Compound	Space group	Method	Remark	Mixing enthalpy with respect to C2/c SiWO5 and C2/c SiMoO5 [meV/atom]
triclinic Si2MoWO10	#2	SevenNet-0 (machine-learned potential)	doubtful: the cell and its end members may not have kept one structure	0.493